{"formula": "GaIn₂PSb₂", "sg": "P3m1, #156", "xc": "PBEsol", "E_form [eV atom⁻¹]": -0.09}
{"formula": "MoWGe₂Si₂", "sg": "P4/mmm, #123", "xc": "HSE12s+SOC", "electronic DOS in a window of about ±0.2 eV centered on the Fermi energy [states/eV per atom]": 0.060}
{"formula": "wolframite-type TaScO₄", "case": "Pt_Sc center, 1 in 4", "xc": "r2SCAN+rVV10", "ΔE_sub [eV]": 10.05}
{"formula": "CaAs2", "sg": "P21/m", "case": "(010) surface, 7.5 Å film", "xc": "HSE06", "remark": "doubtful", "electron work function [eV]": 4.09}
{"formula": "HgCuAgGeTe₄", "sg": "I-4, #82", "case": "Cd_Hg center, 1 in 5", "xc": "PBEsol", "ΔE_sub [eV]": -0.38}
{"formula": "ScAuGa intermetallic", "sg": "P6₃/mmc, #194", "case": "Ga_Sc (q = 0) center, 36-atom cell", "xc": "HSE06", "electronic DOS in a window of about ±0.4 eV centered on the Fermi energy [states/eV per atom]": 0.353}
{"formula": "C15 Cr₂Nb", "sg": "Fd-3m, #227", "case": "Ag_Nb center, 1 in 8", "xc": "MACE-MPA-0 (machine-learned potential)", "ΔE_sub [eV]": 1.67}
{"formula": "YSc₂AlN₄ (yttrium scandium aluminum nitride)", "sg": "C2/m, #12", "case": "V_Sc (q = 0) center, 32-atom cell", "xc": "rev-vdW-DF2", "remark": "doubtful: the moment doesn't fit the electron count, so bands are partly filled on this k-mesh", "net μ_spin per cell [μB]": 1.643, "maximum local spin moment [μB]": 0.337}